First-principles data

## a-ZrO2–Ag interface
r2SCAN with HSE06 band edges results
remark: a learned potential made the glass; doubtful
hole Schottky barrier: 3.864 eV